Calculated properties

S_Si near the Si3N4/Si(001) interface (z = 3.3 Å into Si, with z = 0 at interface 1) was studied in r2SCAN (remark: one site in one model; one charge is only metastable; the same calculation in HSE06 missed its lab check), where its transition level above valence band of Si (+1/0) equals 0.81 eV.
a regular Si-Si bond with added 2 H near the interface of Si4O5N2 on Si(001) (0.1 Å into the amorphous Si4O5N2 from interface 2) was studied in TASK (remark: one site in one model; a metastable level in HSE06; the passivant doesn't stay bonded at the defect; the defect moves or rebonds away from this site; includes a wider rearrangement of the stack; the same calculation in HSE06 missed its lab check), where its transition level above valence band of Si (+2/+1) equals 0.21 eV.
Within r2SCAN, interstitial H near the interface of nitrided SiO2 on Si(110) (9.4 Å into Si from interface 1, 2 Si bonds at q = +1, 1 Si bonds at q = -1) (remark: one site in one model; its depth differs with its charge; the same calculation in HSE06 missed its lab check) is found to have a transition level above valence band of Si (+1/-1) of 0.58 eV.
Within TASK, an O vacancy with added 2 H near the interface of Hf0.5Zr0.5O2/SiO2 on Si(001) (0.1 Å into the amorphous SiO2 from interface 2, the first interface of SiO2 with Hf0.5Zr0.5O2) (remark: one site in one model; one charge is only metastable; the same calculation in HSE06 missed its lab check) is found to have a transition level above valence band of Si (+2/0) of -0.17 eV.